Calculated properties

Q: What does r2SCAN+D3(BJ) give for Al substituting for V (4-fold site) in β-V2O5 (space group P21/m) (1 in 8)?
A: The cell parameter a is 6.223 Å, the cell length b is 3.544 Å, the cell length c is 7.088 Å, the doped-site bond distance d_avg, averaged over the 4 nearest neighbours is 1.843 Å and the volumetric strain based on volume per atom is -0.461 %.